Simulation summary

Formula & Symmetry & System & Method & Remark & Result \\
\hline
elementary step SiH₃OCH(CH₃)₂* + * → SiH₂OCH(CH₃)₂* + H* on C54-TiSi₂(111) with Si termination & - & - & harmonic transition-state theory on RPBE//rev-vdW-DF2 & - & log10 of the reverse rate constant in s⁻¹ at 300 °C, per site at unit coverages 7.9; reactive sticking coefficient at 300 °C (log10) -8.4 \\
AlH3(N(CH3)3) adsorbed on Al/Ni-terminated NiAl(110) precovered with 3.7 (Cp) per nm² & - & 1.64 nm² cell & optB88-vdW//rev-vdW-DF2 & the same calculation in rev-vdW-DF2 missed its lab check on clean surfaces; the clean surface's cell may differ in width & adsorption energy penalty vs. the clean surface (positive = weaker binding) 0.84 eV \\
reaction NH* + O* → OH* + N* on Mo(321) & - & - & harmonic transition-state theory on RPBE//rev-vdW-DF2 & - & log10(kf/s⁻¹) at 200 °C, per site at unit coverages 4.1; log10(kf/s⁻¹) at 300 °C, per site at unit coverages 5.6; log10(kf/s⁻¹) at 400 °C, per site at unit coverages 6.7; log10 of the reverse rate constant in s⁻¹ at 300 °C, per site at unit coverages 8.6 \\
H₃PO₄-assisted Ge-Si hydrolysis step in aqueous etching of SiGe (modeled by the Ge(SiH₃)(OH)₂-SiH₃ cluster) & - & 3 further explicit waters, etchant at 1 mol/L, direct path with no adduct & PBE0-D3(BJ)/SMD//B3LYP-D4 & this method missed its lab check; a lower path may exist; ωB97M-V's barriers for Ge and SiGe are far above those from measured etch rates & Gibbs free energy barrier at 25 °C (largest rise from the reactants or any preceding minimum) 167.4 kJ mol⁻¹; per-bond log10 TST rate (rate in s⁻¹) for 1 M etchant at T = 25 °C -16.5 \\
α-aluminum oxide & - & Hf-on-Al substitution, charge +1, no free-carrier scattering, 1e20 defects/cm³ & HSE06 (partly with r²SCAN force constants) + T-matrix and Boltzmann transport & the same calculation in r2SCAN missed its lab check on dopants that give free carriers; the defect's scattering is probably a little low & mean defect scattering rate of 2 THz phonons 5.1 ns⁻¹; mean defect scattering rate of 3 THz phonons 130 ns⁻¹; mean defect scattering rate of 4 THz phonons 430 ns⁻¹; mean defect scattering rate of 6 THz phonons 93 ns⁻¹; mean defect scattering rate of 8 THz phonons 100 ns⁻¹; mean defect scattering rate of 12 THz phonons 140 ns⁻¹ \\
La/F co-doped o-HfO₂ (nonpolar Pbcn, La on 3.12% of cation sites, F on 1.56% of anion sites) & - & stress-free, one quasi-random Hf31LaO63F cell & r²SCAN+rVV10 & not checked against measurements & relative energy (polar Pca2_1 phase = 0) 61.6 meV per formula unit \\
isolated neutral As–Sn atom pair & - & lowest electronic state found, head-on collision, by centre-of-mass energy & scalar-relativistic LDA & not checked against measurements & r_min at 1 eV 1.807 Å; r_min at 3 eV 1.739 Å; r_min at 10 eV 1.592 Å; r_min at 30 eV 1.386 Å; r_min at 100 eV 1.124 Å; r_min at 300 eV 0.896 Å \\
PdSnY & Pnma, no. 62 & r2SCAN structure, axes b < a < c & r²SCAN with spin–orbit coupling & - & average Fermi velocity 5.56 ×10⁵ m/s \\
elementary step SiH₂I₂* + * → SiHI₂* + H* on Cu(111) & - & - & r²SCAN+rVV10//rev-vdW-DF2 & the same calculation in rev-vdW-DF2 missed its lab check; the barrier may be far too high, as the path may not begin at the reactant's lowest pose; it probably has a faster way to split; only an estimate, as no saddle converged; a reactant or product has no intact minimum & saddle-point energy with respect to the gaseous reactant -2.13 eV \\
amorphous InGaZnO4 & - & O atom (bonded to 1 In, 1 Ga and 1 Zn; 2.86 Å from the defect) at interstitial H (charge -1; as H on metal; nearest metals Zn at 1.7 Å, Ga at 1.7 Å, Zn at 2.7 Å, Ga at 3.2 Å and Ga at 3.2 Å) & DFT-r2SCAN & not checked against measurements; a learned potential made the glass; usually not the lowest form at this charge; without the cell's charged background, about 0.2 eV higher per unit of positive charge; with the core hole its sign may differ & O 1s binding energy shift in the initial-state approximation, relative to the O mean in the pristine film -0.16 eV; initial-state O 1s core-level binding energy shift relative to the same atom in the defect-free structure -0.15 eV \\
RuSiZr & P6̄2m, no. 189 & r2SCAN structure & LAK & - & (ρ₀λ)_a, constant mean free path 43.5 ×10⁻¹⁶ Ω m²; ρ₀λ product along c (constant mean free path approximation) 6.57 ×10⁻¹⁶ Ω m²; ρ×λ figure of merit (constant mean free path, from the isotropic average of the conductivity tensor) 15.1 ×10⁻¹⁶ Ω m² \\
β-Si3N4(0001) with 6.0 NH2 and 6.0 NH per nm² & - & etch step (*N)SiF3 + H2O(g) → *NH + SiF3(OH)(g) (H2O breaking the last Si-N back bond; once the site has reacted with 2 HF; the site also has a dative bond), 1.50 nm² cell & transition-state theory on RPBE//r²SCAN+rVV10 & r2SCAN+rVV10 missed its lab check on barriers; the reference surface relaxed to a lower form & log10 of the reaction rate per free site (s⁻¹) from the gas at 1 Torr and 25 °C -15.9; log10 of the reaction rate per free site (s⁻¹) from the gas at 1 Torr and 250 °C -8.5; log10 of the reaction rate per free site (s⁻¹) from the gas at 1 Torr and 600 °C -4.5 \\
porous organosilicate glass (SiCOH) with two methyl groups to three Si (modelled as Si27C18O45H54) & - & one CO2 molecule, at one cell's bottleneck, centred 2.64 Å from the nearest atom of the undisturbed glass, closest contact C to H 2.75 Å & r²SCAN on r²SCAN+rVV10 geometries & not checked against measurements; the glass is a bond-switching model; one of the path's saddles is unconfirmed, so the barrier may be too low; a lower path may be missing & permeation activation energy EP (maximum along the most favorable pathway through the glass, measured from the free gas) -0.04 eV; bottleneck energy of the easiest diffusion path through the glass, relative to the most stable site 0.13 eV \\
low quartz (silicon dioxide) & - & C-on-Si substitution, net spin 1 μB at charge -1 and 0 μB at charge -2 & DFT-r2SCAN & it has rearranged away from the named sites; one charge is never the lowest (negative U); the same atoms are lower as another defect; a lower electronic state was found; such barriers missed their lab check, and real ones can be far lower & ΔEb for electron capture, q = -1 (classical, from potential energy curves along the configuration coordinate) 0.44 eV; Marcus barrier for electron capture in charge state -1 0.38 eV \\
coincidence interface of Si-terminated NiSi2(111) with N-terminated TiN(111) & - & matched at 7:12 surface cells, rotated by 10.9°, TiN strained by -2.8% and -2.8% & RPBE & not checked against measurements; an idealized interface; a lower structure may exist & work of cleaving inside the NiSi₂, leaving its interfacial layer attached 1.88 J m-2 \\
Si-Cl cleavage by OH⁻(aq) in Si(OH)₃-Cl & - & 3 further explicit waters, etchant at 1 mol/L, direct path with no adduct & PBE0-D3(BJ)/SMD//B3LYP-D4 & this method missed its lab check; the change with temperature is unreliable & per-bond log10 TST rate (rate in s⁻¹) for 1 M etchant at T = 80 °C 6.2 \\